DFT results

Compound, Symmetry, Case, Theory, Ionization energy [eV]
ordered Mg0.5Zn0.5O(100) surface, "Pmn2_1, #31", slab thickness = 9.9 Å, HSE06@PBE, 7.26